Q: What does r2SCANh give for Ag15B16AtO32 in P1, #1?
A: The volume is 14.8 Å^3/atom.

Q: What does r2SCAN+rVV10 give for Bi2Pt2RhTe4 in P-3m1, #164?
A: The exfoliation energy is 31.1 meV/Å^2 and the exfoliation energy without dispersion correction is 8.2 meV/Å^2.

Task: estimate the r2SCAN result for Ni2TlP2 in I4/mmm, #139.
Answer: volume 18.3 Å^3/atom

Q: What does r2SCAN give for NiAlGe in F-43m, #216?
A: The modulus of elasticity in shear is 59 GPa and the modulus of elasticity in tension is 155 GPa.

Q: What does r2SCAN give for Zr8Ni9Si7 in Cm, #8?
A: The ΔEf is -0.85 eV atom⁻¹.

Q: What does r2SCAN give for Ac4O5Te in P-3m1, #164?
A: The bulk modulus K is 94 GPa.

Task: estimate the r2SCAN+D4 result for KLa7Pt2Rh2Te6 in P-3m1.
Answer: bulk modulus K 57 GPa

Q: What does r2SCAN give for a Ba4Hf2Nb4O13(001) slab in I4/mmm, #139?
A: The work function Φ is 1.29 eV.